First-principles data

With rev-vdW-DF2, we obtain for NbCo3 (No. 186) a μ_spin(Nb) of 0.20 μB and a μ_spin(Co) of 1.36 μB.